A Ge atom (bonded to 4 O at 1.72 to 1.74 Å; 3.7 Å from the defect's centre; 3.1 Å into the amorphous GeO2 from the interface) at interstitial H (charge -1; 3.9 Å into the amorphous GeO2 from the interface) in a stack of (001)Ge/GeO2 structure was studied in PBEsol ΔSCF on HSE06 geometries (remark: atoms' shifts narrowly missed their lab check; one small model of the interface; a bond of the stack has broken), where its Ge 2p chemical shift relative to the same atom in the absence of the defect equals -0.13 eV, its initial-state component of the Ge 2p CLS vs. the same atom in the defect-free cell equals -0.11 eV and its final-state (screening) contribution to the Ge 2p binding energy shift relative to the same atom in the defect-free structure equals -0.02 eV.
Ge on Y's site next to Zr on Y's site in cubic Y2O3 in Ia-3 (charge -2, on the Y site with 6 O at 2.25 to 2.33 Å and the Y site with 6 O at 2.28 Å, atom: Ge with 2 O at 1.99 to 2.04 Å, part of the defect) was studied in r2SCAN ΔSCF (remark: such values missed their lab check), where its Ge 2p core-level binding energy shift relative to substitutional Ge on the Y site in charge state +1 equals -3.92 eV, its initial-state component of the Ge 2p XPS chemical shift, referenced to germanium substituting for yttrium in the +1 charge state equals -3.20 eV and its final-state component of the Ge 2p CLS (vs. Ge_Y with q = +1) equals -0.72 eV.
Within r2SCAN ΔSCF, Ge on Zn's site in zinc-blende ZnS in F-43m (charge +2, atom: Ge with 4 S at 2.26 Å, part of the defect) (remark: such values missed their lab check) is found to have a Ge 2p core-level binding energy shift relative to substitutional Ge on the Zn site in charge state 0 of 2.42 eV, an initial-state component of the Ge 2p XPS chemical shift, referenced to germanium substituting for zinc in the 0 charge state of 2.62 eV and a final-state component of the Ge 2p CLS (vs. Ge_Zn with q = 0) of -0.20 eV.
Within r2SCAN ΔSCF on HSE06 geometries, a Ge atom (bonded to 1 F at 1.76 Å, 2 Si at 2.37 to 2.44 Å and 1 Ge at 2.47 Å; bonded to the added F; 1.5 Å into the Si0.25Ge0.75 from the interface) at a Ge dangling bond (backed by two Si and one Ge) with added F (charge 0; 0.6 Å into the Si0.25Ge0.75 from the interface) in a stack of SiO2 on relaxed Si0.25Ge0.75(001) (remark: atoms' shifts narrowly missed their lab check; one small model of the interface; the alloy is an ordered stand-in) is found to have a Ge 2p core-level shift relative to the mean binding energy inside defect-free Si0.25Ge0.75 of 0.47 eV.
Within r2SCAN ΔSCF, Ge on In's site next to Mg on In's site in bixbyite In2O3 in Ia-3 (charge 0, on the In site with 6 O at 2.18 Å and the In site with 6 O at 2.13 to 2.23 Å, atom: Ge with 6 O at 1.91 to 2.00 Å, part of the defect) (remark: such values missed their lab check) is found to have a Ge 2p core-level binding energy shift relative to substitutional Ge on the In site in charge state +1 of -0.46 eV, an initial-state component of the Ge 2p XPS chemical shift, referenced to germanium substituting for indium in the +1 charge state of -0.47 eV and a final-state component of the Ge 2p CLS (vs. Ge_In with q = +1) of 0.01 eV.
Within PBEsol ΔSCF on HSE06 geometries, a Ge atom (bonded to 2 Ge at 2.45 to 2.46 Å and 1 Si at 2.52 Å; 2.1 Å from the defect's centre; 6.3 Å into the Si0.5Ge0.5 from the interface) at a Ge vacancy (charge 0; 7.8 Å into the Si0.5Ge0.5 from the interface) in a stack of Si0.5Ge0.5 grown pseudomorphically on Si(001) (remark: atoms' shifts narrowly missed their lab check; one small model of the interface) is found to have a Ge 2p chemical shift relative to the same atom in the absence of the defect of -0.20 eV, an initial-state component of the Ge 2p CLS vs. the same atom in the defect-free cell of 0.06 eV and a final-state (screening) contribution to the Ge 2p binding energy shift relative to the same atom in the defect-free structure of -0.26 eV.
Bi_Ge–Bi_Ge in diamond-cubic germanium in #227 (at the measured lattice, charge 0, atom: Ge with 3 Ge at 2.42 to 2.48 Å and 1 Bi at 2.66 Å, 2.7 Å from the defect) was studied in PBEsol ΔSCF on r2SCAN geometries (remark: such values missed their lab check; one k-point can split like atoms by about 0.3 eV), where its ΔBE(Ge 2p) vs. defect-free bulk equals -0.17 eV.
Vanadium substituting for Ge in argutite (germania) (charge +1, atom: Ge with 6 O at 1.86 to 1.92 Å, 2.9 Å from the defect) was studied in HSE06 ΔSCF on r2SCAN geometries (remark: such values missed their lab check), where its ΔBE(Ge 2p) vs. defect-free bulk equals 0.43 eV.
A Ge atom (bonded to 1 N at 1.92 Å and 3 Ge at 2.44 to 2.54 Å; bonded to the added N; 1.9 Å into the Ge from the interface) at a Ge dangling bond (backed by three Ge) with N in place of the Ge (charge -1; spin moment 1 μB; 1.1 Å into the Ge from the interface) in a stack of Al2O3 on Ge(001) was studied in HSE06 ΔSCF (remark: atoms' shifts narrowly missed their lab check; one small model of the interface; the mean of any spin-split line), where its Ge 2p chemical shift relative to the same atom in the absence of the defect equals 0.09 eV.
Within HSE06 ΔSCF on r2SCAN geometries, C_Si–Ge_Si in 4H-silicon carbide in #186 (4H polytype, charge 0, on the Si site with 4 C at 1.89 to 1.90 Å and the Si site with 4 C at 1.88 to 1.89 Å, atom: Ge with 4 C at 1.94 to 2.00 Å, part of the defect) (remark: such values missed their lab check) is found to have a Ge 2p core-level binding energy shift relative to substitutional Ge on the Si site in charge state 0 of -0.03 eV.
Within PBEsol ΔSCF on r2SCAN geometries, Ge_Ga–Sc_Ga in hexagonal gallium nitride (charge +1, atom: Ge with 4 N at 1.86 to 1.89 Å, part of the defect) (remark: such values missed their lab check) is found to have a Ge 2p core-level binding energy shift relative to substitutional Ge on the Ga site in charge state +1 of -0.07 eV.
Ge_Al–Zn_Al in alpha-aluminum oxide in #167 (charge 0, atom: Ge with 6 O at 1.89 to 1.91 Å, part of the defect) was studied in r2SCAN ΔSCF (remark: such values missed their lab check), where its Ge 2p core-level binding energy shift relative to substitutional Ge on the Al site in charge state +1 equals -0.68 eV, its initial-state component of the Ge 2p XPS chemical shift, referenced to germanium substituting for aluminum in the +1 charge state equals -0.70 eV and its final-state component of the Ge 2p CLS (vs. Ge_Al with q = +1) equals 0.02 eV.
A Ge atom (bonded to 3 Si at 2.36 to 2.37 Å and 1 Ge at 2.43 Å; 4.5 Å from the defect's centre; 7.7 Å into the Si0.75Ge0.25 from the other interface) at interstitial H (charge -1; 8.9 Å into the Si0.75Ge0.25 from the interface) in a stack of SiO2/Si0.75Ge0.25(001) system with the in-plane lattice parameter fixed to that of Si was studied in r2SCAN ΔSCF on HSE06 geometries (remark: atoms' shifts narrowly missed their lab check; one small model of the interface; the alloy is an ordered stand-in), where its Ge 2p core-level shift relative to the mean binding energy inside defect-free Si0.75Ge0.25 equals -0.30 eV.